Computed values

With r2SCAN+U, we obtain for TiFeBiSrO6 (space group R3) a MFP above which phonons contribute half of κL at 300 K from the Boltzmann transport equation with r²SCAN+U of 44.7 nm and a four-phonon scattering fraction for heat-carrying modes at 300 K from the Boltzmann transport equation with r2SCAN+U of 14.7 %.

With r2SCAN+U, we obtain for manganese orthotitanate (Mn2TiO4) (space group P4_322) a MFP above which phonons contribute half of κL at 300 K from the Boltzmann transport equation with r²SCAN+U of 95.5 nm, a four-phonon scattering fraction for heat-carrying modes at 300 K from the Boltzmann transport equation with r2SCAN+U of 6.0 % and a normalised phonon thermal conductivity κph/κph,bulk at grain size d = 50 nm and T = 300 K (r2SCAN+U) of 43.4 %.

With r2SCAN+U, we obtain for VSiO3 (space group C2/c) a MFP above which phonons contribute half of κL at 300 K from the Boltzmann transport equation with r²SCAN+U of 84.7 nm and a four-phonon scattering fraction for heat-carrying modes at 300 K from the Boltzmann transport equation with r2SCAN+U of 3.0 %.

Calculations on double perovskite TiMnLa2O6 with r2SCAN+U yield a MFP above which phonons contribute half of κL at 300 K from the Boltzmann transport equation with r²SCAN+U of 43.0 nm and a four-phonon scattering fraction for heat-carrying modes at 300 K from the Boltzmann transport equation with r2SCAN+U of 6.0 %.